{"formula": "ordered Hf0.5Zr0.5O2", "sg": "Pc, #7", "case": "vacancy–Y defect pair (VO–YZr), at an O site coordinated by 1 Hf and 2 Zr (mean distance 2.11 Å), magnetic moment 1 μB in charge state +2 and 0 μB in charge state +1", "xc": "HSE06", "remark": "such energies were too low in their lab check", "classical (Franck-Condon) emission energy for radiative electron capture at charge +2 [eV]": 3.70}
{"formula": "reaction PtCl2(CO)2* → PtCl2(CO)* + CO* on Si-terminated PtSi(011) (axes b < a < c) precovered with 17.7 Pt per nm²", "case": "A = 1.58 nm²", "xc": "harmonic transition-state theory on RPBE//rev-vdW-DF2", "remark": "the surface itself rearranges; may be too fast, as any rise to the separated fragments isn't counted", "log10 of the reactive sticking coefficient at 300 °C": 0.0}